crystal, space group, system, theory, remark, formation energy [eV]
Ti2CdC, P63/mmc, "neutral Ti vacancy, 32-atom cell, from the pure elements", DFT (PBEsol), -, 4.62
TiTaCo3Cu, R3m, "Ti_Ta[0], vs. pure elements, 24 atoms/cell", optPBE-vdW, doubtful: it includes the strain energy of another functional's geometry, -0.31
Hf6RuGa2, P-62m, "Hf_Ga[0], vs. pure elements, 27 atoms/cell", DFT (PBEsol), -, 1.53
PdCu2In, P4/mmm, "neutral Pd-on-In antisite, 32-atom cell, from the pure elements", r²SCAN+D3(BJ)-ATM, doubtful, 0.03